Mo₃N₄Ti (P6̄m2) (under biaxial strain of +1.5% in the (0001) plane) was studied in PET-OMat-S (machine-learned potential), where its V/N equals 10 A^3/atom.
Within GGA-PBE, Co₄Ge₃Si (R3) (under biaxial strain of +3% in the (0001) plane) is found to have a V/N of 13 A^3/atom.
HfSi₂Ti (Pmc2₁) was studied in PET-OMat-S (machine-learned potential), where its V/N equals 16 A^3/atom.
AlBN₂ (P4̄m2) (under biaxial strain of +2% in the (100) plane) was studied in PBEsol+D3, where its V/N equals 8 A^3/atom.